HSE06 ΔSCF on r2SCAN+rVV10 geometries predicts that an O atom (in C7H8OSi; bonded to C and Si; accepting an H bond from O) of the adsorbed product of the step O-H* + O-SiPh(OMe)2* → (O)2SiPh(OMe)* + MeOH (earlier: SiPh(OMe)3 binds at O-H and loses OMe as MeOH) on amorphous SiO2 with 4.1 OH per nm² (coverage 0.69 per nm²) (remark: its lab check passed, but had no case like this; one small patch, and a learned potential made the glass; the surface is metastable, as it has a lower form; the product may have lower forms) has an E_B(O 1s) (adsorbate-free surface E_vac = 0, calibrated to one experimental line) of 538.34 eV and an O 1s relative binding energy (substrate line set to zero) of 0.17 eV.

r2SCAN ΔSCF on r2SCAN+rVV10 geometries predicts that an O atom (bonded to Mo) of intact adsorbed MoOCl4 on hydroxylated monoclinic HfO2(-111), with 2.3 terminal OH and 2.3 bridging OH per nm² (coverage 0.76 per nm²) (remark: its lab check passed, but had no case like this; partly dissociated, with a bond stretched by over 18%; a bond of the surface opens; less sure, as electrons probably drifted into a level that the hole pulls down) has an E_B(O 1s) (adsorbate-free surface E_vac = 0, calibrated to one experimental line) of 536.74 eV, an O 1s relative binding energy (substrate line set to zero) of 1.53 eV and a final-state relaxation term in BE(O 1s) − BE(substrate O 1s) of -0.65 eV.

PBEsol ΔSCF on r2SCAN+rVV10 geometries gives a surface O atom (bonded to 2 Al, and to Hf of the adsorbate; accepting an H bond from O; 0.1 Å above the adsorbate-free surface's top heavy atom; one of 2 alike) beside the adsorbed product of the step O-H* + O-Hf(OH)3* → (O)2Hf(OH)2* + H2O (earlier: HfCl4 binds at O-H and loses Cl as HCl, then H2O replaces the grafted group's Cl with OH, releasing HCl (three times)) on hydroxylated α-Al2O3(0001), with 15.3 bridging OH per nm² (coverage 0.73 per nm²) (remark: its lab check passed, but had no case like this; the product may have lower forms) an E_B(O 1s) (adsorbate-free surface E_vac = 0, calibrated to one experimental line) of 534.17 eV and an O 1s relative binding energy (substrate line set to zero) of -0.17 eV.